LuMg<sub>2</sub>O<sub>6</sub>Sb (space group R-3, No. 148)
functional: r2SCAN
hydrogenic donor binding energy: 62.75 meV
orbit radius of a donor electron in the hydrogenic model: 10.4 Å
effective static dielectric constant seen by a point charge: 11.1

Zn6In5GaAs6Te6 (space group Pmm2)
functional: r2SCAN+rVV10
hydrogenic donor binding energy: 5.4 meV
orbit radius of a donor electron in the hydrogenic model: 104.5 Å
effective static dielectric constant seen by a point charge: 12.7

hexagonal lanthanum oxysulfide
functional: r2SCAN+rVV10
hydrogenic donor binding energy: 83.61 meV
orbit radius of a donor electron in the hydrogenic model: 5.7 Å
effective static dielectric constant seen by a point charge: 15.5

calcium ferrite-type CaAl2O4 (space group Pnma)
functional: r2SCAN
hydrogenic donor binding energy: 184.04 meV
orbit radius of a donor electron in the hydrogenic model: 3.6 Å
effective static dielectric constant seen by a point charge: 11.2

Ca3MgTe4 (space group R-3m)
functional: r2SCAN+rVV10
hydrogenic donor binding energy: 42.5 meV
orbit radius of a donor electron in the hydrogenic model: 12.6 Å
effective static dielectric constant seen by a point charge: 13.2

Ca4Ga7AlO16 (space group P21)
functional: r2SCAN
hydrogenic donor binding energy: 61.46 meV
orbit radius of a donor electron in the hydrogenic model: 10.6 Å
effective static dielectric constant seen by a point charge: 11.2

Se<sub>2</sub>SrTe (space group P-42<sub>1</sub>m, No. 113)
functional: r2SCAN+rVV10
hydrogenic donor binding energy: 20.1 meV
orbit radius of a donor electron in the hydrogenic model: 14.7 Å
effective static dielectric constant seen by a point charge: 24.1

Ag<sub>2</sub>Hg<sub>2</sub>S<sub>4</sub>SeSi (space group P2<sub>1</sub>, No. 4)
functional: r2SCAN
hydrogenic donor binding energy: 10.5 meV
orbit radius of a donor electron in the hydrogenic model: 45.8 Å
effective static dielectric constant seen by a point charge: 15.0

magnesium indium sulfide (MgIn<sub>2</sub>S<sub>4</sub>) (space group Fd-3m, No. 227)
functional: r2SCAN+rVV10
hydrogenic donor binding energy: 50.9 meV
orbit radius of a donor electron in the hydrogenic model: 12.6 Å
effective static dielectric constant seen by a point charge: 11.2

O<sub>5</sub>Pb<sub>3</sub>Sn (space group Pmc2<sub>1</sub>, No. 26)
functional: r2SCAN
hydrogenic donor binding energy: 23.7 meV
orbit radius of a donor electron in the hydrogenic model: 14.2 Å
effective static dielectric constant seen by a point charge: 21.7

Sb4TeSe5 (space group P21/c)
functional: r2SCAN+rVV10
hydrogenic donor binding energy: 2.0 meV
orbit radius of a donor electron in the hydrogenic model: 64.7 Å
effective static dielectric constant seen by a point charge: 58.3

ordered CdIn<sub>0.5</sub>Ga<sub>0.5</sub>GeN<sub>3</sub> (space group P2<sub>1</sub>, No. 4)
functional: r2SCAN
hydrogenic donor binding energy: 14.3 meV
orbit radius of a donor electron in the hydrogenic model: 43.8 Å
effective static dielectric constant seen by a point charge: 11.5

ordered MgTe<sub>0.75</sub>S<sub>0.25</sub> (space group Pmm2, No. 25)
functional: r2SCAN+rVV10
hydrogenic donor binding energy: 81.2 meV
orbit radius of a donor electron in the hydrogenic model: 12.4 Å
effective static dielectric constant seen by a point charge: 7.2

B<sub>3</sub>Be<sub>3</sub>F<sub>4</sub>NaO<sub>9</sub>Sr<sub>3</sub> (space group R3m, No. 160)
functional: r2SCAN
hydrogenic donor binding energy: 194.94 meV
orbit radius of a donor electron in the hydrogenic model: 5.1 Å
effective static dielectric constant seen by a point charge: 8.1

ordered ZnIn<sub>0.5</sub>Ga<sub>0.5</sub>AsTe (space group Pm, No. 6)
functional: r2SCAN+rVV10
hydrogenic donor binding energy: 6.0 meV
orbit radius of a donor electron in the hydrogenic model: 95.9 Å
effective static dielectric constant seen by a point charge: 12.6

InLaSe<sub>2</sub> (space group R-3m, No. 166)
functional: r2SCAN
hydrogenic donor binding energy: 31.5 meV
orbit radius of a donor electron in the hydrogenic model: 7.9 Å
effective static dielectric constant seen by a point charge: 29.9